DFT results

At the r²SCAN shifted to the HSE06 gap level, Sr2(Cl2)(SeO4)2 (C2/m, #12) shows an optical absorption edge at 1 μm⁻¹ (direct transitions only) of 4.42 eV, a theoretical absorption onset relative to the band gap of 0.32 eV, an optical absorption edge at 10 μm⁻¹ (direct transitions only) of 7.56 eV, an absorption coefficient at 589 nm from direct transitions of 0.00 per μm and a theoretical maximum power conversion efficiency of a 0.5 μm thick solar cell from direct absorption of 0.0 %.
At the r²SCAN level, TiWNi6 (P-6m2, #187) shows a L* value of 84, a colour parameter a* of -1, a b* (CIELAB color) of 0.00 and a chroma C* of 1.
At the r²SCAN level, BaPdSi3 (I4mm, #107) shows an unscreened free-electron (Drude) plasma energy of 5.01 eV, a minimum unscreened plasma energy over polarizations of 3.62 eV, an energy of the lowest-lying plasmon of 13.81 eV, a percentage of solar radiation absorbed by an opaque slab of 43 %, a luminous transmittance T_lum for a 10 nm thin film of 32 % and a hyperbolic bandwidth of 0.00 eV.
According to r²SCAN, ScGeTe (P4/nmm, #129) has a ΔHf of -0.86 eV atom⁻¹.
According to r²SCAN+rVV10, AgTaNbS4 (P3m1) has an Ag 4d orbital occupancy per atom of 9.8, a barycentre of the filled part of the Ag 4d band referenced to the Fermi energy of -4.55 eV, a Ta 5d orbital occupancy per atom of 3.9, a Nb 4d orbital occupancy per atom of 4.1, a S 3p orbital occupancy per atom of 4.5 and a barycentre of the filled part of the S 3p band referenced to the Fermi energy of -3.83 eV.
At the r²SCAN level, Ti3NbS6 (R-3, #148) shows a logarithmic volume derivative of the magnetic moment of 5.10 and a hydrostatic bulk modulus of 78.6 GPa.
According to r²SCAN with spin–orbit coupling, Ba3Ca3Cr2N8 (P2_12_12_1, #19) has a spin splitting of the valence band of 9 meV, a valence-band linear Rashba/Dresselhaus spin-splitting coefficient of 0.09 eV Å and a spin-orbit-induced spin splitting in the conduction band of 3 meV.
At the r²SCAN+rVV10 shifted to the HSE06 gap level, Co(NH3)6(SeCN)Cl2 (C2/m, #12) shows an optical absorption edge at 1 μm⁻¹ (direct transitions only) of 4.35 eV, a theoretical absorption onset relative to the band gap of 0.15 eV, an optical absorption edge at 10 μm⁻¹ (direct transitions only) of 4.49 eV, an absorption coefficient at 589 nm from direct transitions of 0.00 per μm and a theoretical maximum power conversion efficiency of a 0.5 μm thick solar cell from direct absorption of 0.0 %.
At the r²SCAN level, La2YbH8 (Immm) shows an interband contribution to ε2 at 0.5 eV of 5.3, an interband contribution to ε2 at 0.75 eV of 3.0, an interband contribution to ε2 at 1 eV of 2.4, an interband contribution to ε2 at 1.25 eV of 2.5, an interband contribution to ε2 at 1.5 eV of 2.8 and an interband contribution to ε2 at 2 eV of 2.0.
According to r²SCAN, Ti4TaCo5 (P4/mmm, #123) has a PDOS(EF) of titanium 3d orbitals per eV per atom of Ti of 0.80, a PDOS(EF) of tantalum 5d orbitals per eV per atom of Ta of 0.88 and a PDOS(EF) of cobalt 3d orbitals per eV per atom of Co of 0.22.
According to r²SCAN+rVV10, C21H23NO5S (P1, #1) has a splitting of the top two valence bands of 0.04 eV.
According to r²SCAN, WCrB (Pnma) has a Bader partial charge averaged over W sites of 0.64 e, a Bader partial charge averaged over Cr sites of 0.56 e and a Bader partial charge averaged over B sites of -1.20 e.
At the r²SCAN level, Cu6Au2Zn (C2/m, #12) shows a real part of the dielectric constant at a wavelength of 633 nm of -13 and an imaginary dielectric function ε2(633 nm) of 9.9.
According to r²SCAN+rVV10, BaCuNpSe3 (P2_1/m, #11) has a ΔHf of -1.70 eV atom⁻¹.
At the r²SCAN level, ZrRuPt2 (P4/mmm, #123) shows a theoretical Eg^SOC of 0.00 eV.
At the r²SCAN level, RhRuNbO6 (P-31c, #163) shows a site-resolved magnetic moment (Rh) of 0.03 Bohr magnetons, a site-resolved magnetic moment (Ru) of 1.05 Bohr magnetons and a site-resolved magnetic moment (O) of 0.09 Bohr magnetons.